DFT results

- tetragonal Zr3Ni12Ga in P4/mmm: r2SCAN meta-GGA resistivity times mean free path along worst axis 62.8 ×10⁻¹⁶ Ω m², spin polarisation of current 12 %
- monoclinic Mg8Pt2Sn in C2/m: r2SCAN meta-GGA resistivity times mean free path along worst axis 20.1 ×10⁻¹⁶ Ω m²
- orthorhombic Hf3TaNi2 in Fmm2: r2SCAN meta-GGA resistivity times mean free path along worst axis 25.8 ×10⁻¹⁶ Ω m²
- orthorhombic Ti3MoPd2 in Cmmm: r2SCAN meta-GGA resistivity times mean free path along worst axis 14.2 ×10⁻¹⁶ Ω m²